PBEsol at r2SCAN's lattice run on HfZrO₄ [Pc], Sr–Si complex (Sr_Hf–Si_Hf), polar orthorhombic phase, Hf and Zr in alternate (001) planes, charge -2, C1 symmetry, local vibrational mode: the 3rd highest of 3, mainly a stretch of O-Si (remark: its lab check passed, but had no case like this; may lie within the host's longitudinal optical band) finished: ω_harm = 792 cm-1
PBEsol on HSE06 geometries run on monoclinic ZrO₂ [P2₁/c], Sc–La complex (Sc_Zr–La_Zr), charge -1, spin 1/2, about C1 symmetry, nucleus: Zr with 7 O at 2.02 to 2.37 Å, 2.09 Å from the atom with the most spin (remark: this charge is never the stable one) finished: ⁹¹Zr quadrupole coupling constant CQ = -43.5 MHz, integrated spin magnetization in the atom's Voronoi volume = -0.012 electrons